PBEsol+DMFT run on MnRu3Sn8 in No. 89 finished: long-time d-shell moment in the paramagnet (maximum over sites) = 3.465 Bohr magnetons, maximum instantaneous local moment of a d shell = 3.622 Bohr magnetons
MACE-MPA-0 (machine-learned potential) run on Sn5Si3 in Pm finished: elastic-constant Debye temperature TD = 233.8 K
HSE06 run on FrPbF3 in No. 161 finished: formation energy from the elements = -2.52 eV per atom
PET-OMat-S (machine-learned potential) run on AgInGa4S4Se4 in P-42m finished: atomic volume = 25.0 A^3/atom